Simulation summary

[PBEsol+SOC] CeSnBi2 (space group C2/m): density of states within about 0.4 eV of the Fermi level = 1.908 states/eV per atom
[LDA] YSi2 (space group P6/mmm): density of states within about 0.4 eV of the Fermi level = 0.541 states/eV per atom
[PBEsol] Pd3Pb2Te2 (space group Pmmn), neutral B interstitial, 28-atom cell: density of states within about 0.4 eV of the Fermi level = 0.353 states/eV per atom
[r2SCAN+rVV10] Zr3Ni8Al (space group Cm, No. 8), Vac_Ni^0 center (site 1 of 4), cell size N_atoms = 36: density of states within about 0.4 eV of the Fermi level = 0.731 states/eV per atom